Simulation summary

At the mBEEF level, rhombohedral Li₄SrAs₂(112̄0) in R3̄m, #166 (slab thickness = 6.6 Å) shows a VBM depth below vacuum of 4.08 eV.